{"formula": "(001) silicon with a SiO2 overlayer", "case": "Si dangling bond (backed by three Si, a model of the Pb1 centre) near the interface, 0.6 Å into the Si from interface 2, total charge 0, reaction: Si-H + NH3 → Si-NH2 + H2", "xc": "r²SCAN", "remark": "one path at one site in one model; an end point may not be fully relaxed; not checked against measurements", "energy of the final state with respect to the neutral passivated site alone and a free NH3 molecule [eV]": 0.18}
{"formula": "clean W(110) surface", "case": "reaction [C5H4N]* + Hf(MeCp)2Me(OMe) → Me* + [C5H4N]Hf(MeCp)2(OMe)* (Hf(MeCp)2Me(OMe) = methoxo(methyl)bis(methylcyclopentadienyl)hafnium) at a full inhibitor layer of pyridine (bound by pyridine → C5H4N* + ½ H2; 4.7 per nm²), 10 Pa gas pressure, 1.48 nm² cell", "xc": "transition-state theory on r²SCAN+rVV10", "remark": "not checked against measurements; from a constrained structure, not a true saddle; with estimated vibrations", "log10 of the frequency factor for reaction of the adsorbed molecule in s⁻¹ at 250 °C": 9.7, "log10(k/s⁻¹) from the adsorbed state at 250 °C": -26.9}
{"formula": "Cu", "sg": "Fm-3m", "case": "cleavage through a sheet of As on Cu sites in the (111) plane, 4.52 As per nm² or 1 per 4 primitive cells of the plane, neutral cell, cut between atomic planes 2.06 Å apart", "xc": "r²SCAN+rVV10 on r²SCAN geometries", "remark": "the same calculation in r2SCAN missed its lab check", "segregation energy per As atom from the bulk to the relaxed fracture surface (negative for an embrittler) [eV]": -1.27, "change in relaxed work of separation ΔW_sep/W_sep,0 relative to the pure crystal [%]": -24.6}
{"formula": "LiRh2Ge", "sg": "Fm-3m", "case": "r2SCAN structure", "xc": "r²SCAN + Boltzmann transport with a constant relaxation time", "remark": "this method missed its lab check on Hall coefficients for a constant mean free path", "normal Hall coefficient at 295 K (low field, negative for n-type conduction) [×10⁻¹⁰ m³/C]": 2.38}
{"formula": "indium gallium zinc oxide (ZnInGaO4)", "sg": "R3m, no. 160", "case": "Pt incorporated on the Ga sublattice", "xc": "DD-RSH-CAM", "Pt–O nearest-neighbour bond length for charge -1 [Å]": 2.00, "off-centre displacement of the Pt atom at charge -1 [Å]": 0.48}
{"formula": "rutile TiO2 with 1 Ti replaced by Al and 1 by Ta in a supercell of 8 formula units", "case": "film orientation: (001), biaxial strain: -2%, space group: Cm, configuration: lowest in energy found, axes: ideal rutile cell with a ≤ b", "xc": "GGA-PBEsol", "remark": "not checked against measurements; undoped rutile TiO2 comes out much too soft; includes local shifts around the defects", "average Ti polar off-centering along a [Å]": 0.017, "mean Ti polar displacement along the b axis [Å]": 0.017, "site-averaged Ti polar displacement δc [Å]": 0.036}
{"formula": "gallium zinc oxide (amorphous, 2 Ga per 1 Zn)", "case": "O atom (bonded to 1 Ga and 2 Zn; 3.32 Å from the defect) at an O vacancy (charge 0; the missing O was bonded to 3 Ga; nearest metals Ga at 1.4 Å, Ga at 1.6 Å, Ga at 2.3 Å, Ga at 3.4 Å and Zn at 3.4 Å)", "xc": "HSE06 on r²SCAN geometries", "remark": "such values missed their lab check; a learned potential made the glass; the sign means little, as η is near 1", "¹⁷O quadrupolar coupling constant C_Q [MHz]": -4.12}
{"formula": "SiBrI3* → SiBrI2* + I* on the Si-terminated tetragonal WSi2(112) surface", "xc": "harmonic transition-state theory on rev-vdW-DF2", "remark": "this method missed its lab check on barriers; an adsorbate has partly split", "log10 of the forward rate constant in s⁻¹ at 200 °C": 11.5, "log10 of the forward rate constant in s⁻¹ at 300 °C": 11.5, "log10 of the forward rate constant in s⁻¹ at 400 °C": 11.6}
{"formula": "perovskite phase of SrTiO3", "case": "epitaxial (001) film, -1% in-plane biaxial strain, I4cm symmetry", "xc": "HSE06 on r²SCAN+rVV10 geometries", "remark": "not checked against measurements", "calculated bandgap [eV]": 3.6}
{"formula": "surface reaction Al(C2H5)3Cl(ads) + Ti(CH3)Cl2(ads) → Al(C2H5)2Cl(ads) + Ti(C2H5)(CH3)Cl2(ads) on Al-terminated Al3Ti(110)", "xc": "rev-vdW-DF2", "remark": "the saddle is only one stage's, and another may be higher; the barrier may be too low, as DFT didn't follow the whole path; DFT didn't follow the whole path", "TS Al···C distance (bond cleavage) [Å]": 2.54, "forming C-Ti bond distance at the TS [Å]": 2.30, "imaginary frequency of the transition state (magnitude, rigid slab) [cm-1]": 34, "net Bader charge on the adsorbate in the activated complex [e]": -1.69, "ZPE correction to the forward barrier [eV]": 0.02}
{"formula": "substrate-free Hf0.5Zr0.5O2 film 4 cation layers thick, cut parallel to the (001) plane of the monoclinic P21/c crystal", "case": "cations ordered in alternating Hf and Zr planes, 2 H2O per surface, in-plane cell area 27 Å²", "xc": "HSE06 on r²SCAN+rVV10 geometries", "remark": "not checked against measurements; sensitive to the arrangement of H; the k-mesh can miss a band edge", "ionization energy (IE) on the side with the higher vacuum energy [eV]": 7.27, "E_vac − E_VBM at the surface with the lower E_vac [eV]": 7.10, "EA (higher-vacuum-level surface) [eV]": 1.69, "depth of the conduction band minimum below the lower of the two surface vacuum levels [eV]": 1.51, "calculated bandgap (counting any surface states) [eV]": 5.6}
{"formula": "amorphous InGaZnO_x (In/Ga/Zn molar ratio 3/1/1)", "case": "In atom (bonded to 5 O; 3.57 Å from the defect) at interstitial H (charge -1; as a hydroxyl; nearest metals In at 2.4 Å, In at 2.5 Å, In at 2.9 Å, Ga at 2.9 Å and Ga at 3.3 Å)", "xc": "LAK on r²SCAN geometries", "remark": "such values missed their lab check, which had only other elements; a learned potential made the glass; metals trap two of the electrons, and in HSE06 such forms are almost never as stable as charge +1", "¹¹⁵In C_Q [MHz]": 145}
{"formula": "Cu solute at the bcc Mo Σ5 (001) twist grain boundary", "case": "one segregated atom for every 0.99 nm² of boundary", "xc": "r²SCAN", "remark": "only its sign was checked against measurements", "Rice-Wang strengthening energy per solute atom (positive = strengthening, negative = embrittling), solute in its most stable site on either fracture surface [eV]": -0.77, "change in work of separation per unit area (solute at its most stable site on either fracture surface) [J m⁻²]": -0.12}
{"formula": "formation of rearranged O2CH⁺ from Cu(O2CH) by electron impact in the gas phase (other products: Cu + 2e⁻)", "xc": "B2GP-PLYP-D3(BJ)//ωB97X-D3(BJ)", "remark": "not checked against measurements", "thermochemical threshold at 0 K [eV]": 11.05}
{"formula": "β-silicon carbide", "case": "O incorporated on the C sublattice, 3C polytype, charge +1, spin 1/2, about Td symmetry, nucleus: C with 4 Si at 1.88 to 1.89 Å, 4.66 Å from the atom with the most spin, mean of 12 alike", "xc": "HSE", "remark": "the cell is far too small for this state", "¹³C isotropic hyperfine parameter a_iso [MHz]": 19.1, "dipolar part of the ¹³C hyperfine interaction, (A∥ − A_iso)/2 [MHz]": 0.03, "site spin magnetisation (Voronoi-cell integration) [electrons]": 0.003, "s-orbital spin population in the atom's PAW sphere [electrons]": 0.003}
{"formula": "CHCCCH* on Si-terminated IrSi(011) (setting with b < a < c)", "xc": "detailed balance with unit sticking on rev-vdW-DF2", "remark": "this method missed its lab check on binding energies", "log10(k_des/s⁻¹) at 200 °C": -13.4, "log10(k_des/s⁻¹) at 300 °C": -7.8, "log10(k_des/s⁻¹) at 400 °C": -3.9}
{"formula": "the gas-phase ion-pair formation e⁻ + SiF2(OH)2 → SiF2(OH)⁺ + OH⁻ + e⁻", "xc": "PBE0-D3(BJ)//ωB97X-D3(BJ)", "remark": "not checked against measurements", "thermochemical threshold at 0 K [eV]": 12.44}
{"formula": "Cu2O(100) with 5.6 bridging OH/nm² (model of native copper oxide)", "case": "reaction C4H12NOSi* + H2O → C4H13NOSi + OH* at a full inhibitor layer of bis(dimethylamino)dimethylsilane (bound by SiMe2(NMe2)2 + H* → SiC4H12N* + C2H7N; 1.4 per nm²), simulation cell cross-section 1.43 nm²", "xc": "optB88-vdW//r²SCAN+rVV10", "remark": "r2SCAN+rVV10 missed its lab check on layers' densities and losses", "ΔE_rxn (separated reactants → adsorbed products) [eV]": 0.76, "ΔEr for non-interacting reactants going to non-interacting products [eV]": 0.92, "ΔE_des (gaseous product) [eV]": 0.16}
{"formula": "an isolated pair of neutral He and Ge atoms", "case": "lowest electronic state found, relative to the separate atoms", "xc": "scalar-relativistic r²SCAN", "remark": "not checked against measurements", "interatomic potential energy U(r) at r = 1.3 Å [eV]": 3.306, "interatomic potential energy U(r) at r = 1.4 Å [eV]": 2.195, "interatomic potential energy U(r) at r = 1.5 Å [eV]": 1.476, "interatomic potential energy U(r) at r = 1.6 Å [eV]": 1.003, "interatomic potential energy U(r) at r = 1.8 Å [eV]": 0.470, "interatomic potential energy U(r) at r = 2 Å [eV]": 0.219}
{"formula": "bixbyite indium(III) oxide", "sg": "Ia-3, no. 206", "case": "Hf incorporated on the In sublattice, In position of site symmetry C2, defect charge +1, electron-phonon scattering not included", "xc": "r²SCAN + T-matrix and Boltzmann transport", "remark": "this method missed its lab check on dopants that give free carriers; the defect's scattering is probably a little low", "phonon thermal conductivity at 300 K and a defect density of 1 × 10¹⁷ cm⁻³ [W m⁻¹ K⁻¹]": 13.4, "phononic thermal conductivity at 300 K with 1 × 10¹⁸ defects per cubic centimeter [W m⁻¹ K⁻¹]": 13.4, "κph (T = 300 K, n_def = 1 × 10¹⁹ cm⁻³) [W m⁻¹ K⁻¹]": 13.4, "κL at 300 K with 1 × 10²⁰ defects/cm³ [W m⁻¹ K⁻¹]": 12.8, "κL at 300 K with 1 × 10²¹ defects/cm³ [W m⁻¹ K⁻¹]": 10.2}
{"formula": "a-MoO3 with 4.1 OH/nm² (Mo native oxide model)", "case": "HfCl4 adsorbed on a full inhibitor layer of butylphosphonic acid (bound by BuPO3H2 + OH* → PC4H10O3* + H2O; 3.4 per nm²), 10 Pa gas pressure, 1.46 nm² cell", "xc": "transition-state theory on rev-vdW-DF2//r²SCAN+rVV10", "remark": "not checked against measurements; a structure isn't fully relaxed; one patch of a glass that a learned potential made; with estimated vibrations", "log10(equilibrium coverage) of the molecularly adsorbed species at 250 °C, as a fraction of sites and with reactions neglected": -4.2}
{"formula": "carbon (C)", "sg": "Fd-3m, no. 227", "case": "substitutional Al dopant next to a substitutional O dopant, most stable configuration of each charge state", "xc": "r²SCAN", "min eig(Pij), elastic dipole tensor, q = +1, EF − E_VBM = 0 (positive for expansion) [eV]": 22.7, "elastic dipole tensor, middle principal component, q = +1, EF at VBM, positive if the defect expands the lattice [eV]": 35.0, "highest elastic dipole principal value for the defect with charge +1, Fermi level at the top of the valence band (expansion positive) [eV]": 35.0}
{"formula": "gas-phase reaction cyclo[CH(CH3)CH2CH2CH2CH2CH2] → cyclo[CH(CH3)CH2CH2CHCHCH2] + H2", "xc": "r²SCAN+rVV10//PBE0-D3(BJ)", "remark": "not checked against measurements", "ΔHr(T = 298 K) [kJ mol⁻¹]": 122.8}
{"formula": "NiSi(010) surface step CH3OH(ad) → CH2OH(ad) + H(ad) (Ni/Si-terminated, cell edges b < a < c)", "xc": "harmonic transition-state theory on rev-vdW-DF2", "remark": "this method missed its lab check on barriers", "log10 of the forward rate constant in s⁻¹ at 200 °C": -0.6, "log10 of the forward rate constant in s⁻¹ at 300 °C": 1.6, "log10 of the forward rate constant in s⁻¹ at 400 °C": 3.2, "log10 of the site-normalized backward rate constant in s⁻¹ at unit coverages, 300 °C": -1.6, "log10 of the reaction probability per incident gas molecule at 300 °C": -7.4}